Simulation summary

Formula; Symmetry; Functional; Cell volume per atom [Å^3/atom]
F4MgNi; Cmmm; DFT (PBE); 11.5